plumbous oxide (No. 186), Bi substituting for Pb (Bi_Pb) (site 2 of 2), 1/16 substitution / LDA / energy of substitution 0.91 eV